cubic Rb₂O(110)/monoclinic Ga₂Se₃(010) stack | r2SCAN+rVV10 with HSE06 band edges | valence offset (film less substrate): 1.03 eV | conduction offset (film less substrate): 1.72 eV